monoclinic GaBAl6N8 [Cm, #8] by PET-OMAD-S (machine-learned potential) -> volume per atom 10.0 Å³/atom
trigonal In2NP [P3m1, #156] by PBEsol -> unit cell dimension a 3.820 Å, lattice constant c 6.382 Å, mass density 5.654 g/cm³, mean nearest-neighbour (NN) spacing 2.268 Å, separation of the closest pair of atoms 2.166 Å
rhombohedral In2O3(0001) slab, 9.8 Å slab by PBE -> surface energy per unit area 1.04 J m⁻²
InGa2Al2Sb5 [Cm] by PBE -> enthalpy of formation -0.16 eV per atom
trigonal Li2ZrF6(10-10) slab, 4.3 Å slab by PBEsol -> electron affinity χ 1.86 eV
trigonal SnPtS2Se2 [P3m1, #156], phosphorus atom occupying a selenium lattice site (PSe) (site 1 of 2), 1 out of 8 by PBE (remark: doubtful: it includes the strain energy of another functional's geometry) -> energy of substitution 1.47 eV
stishovite (SiO2) [P42/mnm], P substituting for O, 1 in 16 by SevenNet-l3i5 (machine-learned potential) -> energy of substitution 9.11 eV
cubic GaN, neutral gallium vacancy (VGa), 32-site supercell, μ_N at the N-rich limit by MACE-MPA-0 (machine-learned potential) -> formation energy E_f 5.30 eV
cubic Ba2NbRuO6 [Fm-3m, #225] by PW91 -> calculated electronic band gap 0.00 eV
rhombohedral Hf3Si3N8 [R3, #146] by PET-OMat-S (machine-learned potential) -> Voigt–Reuss–Hill shear modulus 77.94 GPa, modulus of elasticity (Hill average) 201.4 GPa, C11 231.9 GPa, C12 98.39 GPa, C13 113.3 GPa, C33 377.6 GPa
orthorhombic Ti5C2N3(010) slab [Immm, #71], 6.4 Å slab by PBE -> DOS within ~0.2 eV of E_F 0.340 states/eV per atom
tetragonal LaBi2Pb [P4/mmm, #123] by MACE-MPA-0 (machine-learned potential) (remark: doubtful: the cell and its end members may not have kept one structure) -> mixing enthalpy with respect to Pm-3m LaPb3 and Pm-3m LaBi3 -11.73 meV/atom
hexagonal ZrBeSi [P6_3/mmc, #194], neutral beryllium antisite on the silicon site (BeSi), cell size N_atoms = 24 by PBEsol -> mean radial shift ⟨Δr⟩ of the defect's first neighbours (negative if inward) -0.070 Å, maximum atomic displacement in the host lattice 0.070 Å
tetragonal MnFe2Co(110) slab [P4mm, #99], 7.9 Å slab by PBEsol -> net magnetic moment μ 2.08 μ_B/atom
B2 GaCo [Pm-3m], (110) surface, 8.2 Å film by PBE -> DOS within ~0.2 eV of E_F 0.814 states/eV per atom
NbWS4, neutral sulfur vacancy (VS) (next to 2 Nb and 1 W) in a sheet, cell size N_atoms = 36 by PBEsol -> DOS within ~0.4 eV of E_F 0.445 states/eV per atom